Y3IrO6 in R-3, N on O's site, site 18f at 0.03 0.2 0.89 | r2SCAN with HSE06 band edges (remark: further charges may be stable) | unpaired electrons (charge 0) 1 | unpaired electrons (charge -1) 0.00